crystal	system	theory	remark	In, Ga and H hyperfine-induced ESR width (SD of the full spectrum about its centre) [mT]	standard deviation of the full EPR spectrum due to In, Ga and H hyperfine splittings excluding the largest-contributing nucleus [mT]	spin delocalization (participation ratio, fraction of the ~170-atom cell)
reduced-density amorphous InGaZnO$_4$ (ρ = 5.53 g cm⁻³)	O vacancy (charge +1; the missing O was bonded to 4 In; nearest metals In at 2.2 Å, In at 2.3 Å, In at 2.5 Å, In at 2.5 Å and Ga at 3.5 Å)	HSE06 on r2SCAN geometries	not checked against measurements; a learned potential made the glass; this form is never the stable one in HSE06	257.5	168.6	0.056